DFT results

We ran ωB97X-D3(BJ) on the gas-phase formation of IrH(acac)(PH₂)(CO) from Ir(acac)(CO) and PH₃ via oxidative addition (acac: acetylacetonate) and found that its atomic charge of Ir in the first reactant from Hirshfeld population analysis is 0.11 e, its P–H bond length (reacting bond, second reactant) is 1.42 Å, its Mayer bond index for the P-H bond that reacts in the second reactant is 0.98 and its phosphorus partial charge in reactant 2 (Hirshfeld scheme) is 0.02 e.